formula	system	functional	remark	result
a-Si3N4 (F: 4.3 nm⁻², NH: 4.3 nm⁻²)	Mo(CO)6 adsorbed, 1.16 nm² surface unit cell, gas-phase pressure of 10 Pa	transition-state theory on rev-vdW-DF2//r2SCAN+rVV10	not checked against measurements; one patch of a glass that a learned potential made; the slab has a lower form	log10 θ_eq of the intact molecule at 250 °C, neglecting reactions -9.0
clean (100) surface of TiN	WCl5 adsorbed on a full inhibitor layer of acetylacetone (enol) (bound by Hacac → C5H7O2* + ½ H2; 3.4 per nm²), less one molecule per cell,, 1.78 nm² surface unit cell, gas-phase pressure of 10 Pa	transition-state theory on rev-vdW-DF2//r2SCAN+rVV10	not checked against measurements; with estimated vibrations	log10 θ_eq of the intact molecule at 400 °C, neglecting reactions 0.0
bare molybdenum(110)	MoO2Cl2 adsorbed, 1.12 nm² surface unit cell, gas-phase pressure of 10 Pa	transition-state theory on rev-vdW-DF2//r2SCAN+rVV10	this method missed its lab check on desorption; a structure isn't fully relaxed; the adsorbed molecule has a nearly broken bond	log10 θ_eq of the intact molecule at 250 °C, neglecting reactions 0.0
bare tungsten(110)	MoO2Cl2 adsorbed on a full inhibitor layer of dichlorodimethylsilane (bound by SiMe2Cl2 → SiC2H6* + 2 Cl*; 2.0 per nm²), less one molecule per cell,, 1.48 nm² surface unit cell, gas-phase pressure of 10 Pa	transition-state theory on rev-vdW-DF2//r2SCAN+rVV10	not checked against measurements; with estimated vibrations	log10 θ_eq of the intact molecule at 400 °C, neglecting reactions 0.0
bare ruthenium(0001)	1,2-ethanedithiol adsorbed, 1.01 nm² surface unit cell, gas-phase pressure of 10 Pa	transition-state theory on optB88-vdW//r2SCAN+rVV10	not checked against measurements	log10 θ_eq of the intact molecule at 250 °C, neglecting reactions 0.0
amorphous Al2O3 with 7.2 OH per nm²	MoO2Cl2 adsorbed on a full inhibitor layer of trichloro(propyl)silane (bound by Si(nPr)Cl3 + H* → SiC3H7Cl2* + HCl; 2.7 per nm²), 1.11 nm² cell, gas at 10 Pa	transition-state theory on HSE06-D3(BJ)//r2SCAN+rVV10	not checked against measurements; one patch of a glass that a learned potential made; the slab has a lower form; with estimated vibrations	log10 θ_eq of the intact molecule at 400 °C, neglecting reactions -6.7
non-crystalline SiO2 with 4.1 surface OH groups per square nanometer	acetic acid adsorbed, 1.45 nm² surface unit cell, gas-phase pressure of 10 Pa	transition-state theory on rev-vdW-DF2//r2SCAN+rVV10	not checked against measurements; one patch of a glass that a learned potential made; the slab has a lower form	log10 θ_eq of the intact molecule at 250 °C, neglecting reactions -4.2
bare copper(111)	tetrakis(dimethylamido)hafnium adsorbed on a full inhibitor layer of 1,2,4-triazole (bound by triazole → C2H2N3* + ½ H2; 5.4 per nm²), 1.48 nm² surface unit cell, gas-phase pressure of 10 Pa	transition-state theory on r2SCAN+rVV10	not checked against measurements; with estimated vibrations	log10 θ_eq of the intact molecule at 250 °C, neglecting reactions -0.6